Calculated properties

Sc3SnN2 (P63/mmc, hexagonal), at 6 GPa by MS0 → DOS within ~0.4 eV of E_F 0.229 states/eV per atom
NiZn (Pm-3m, cubic), in the unit cell of NiNb by HISS → DOS within ~0.2 eV of E_F 0.270 states/eV per atom, spin polarisation near the Fermi level -6.70 %, largest local spin magnetic moment μ_spin 0.640 μ_B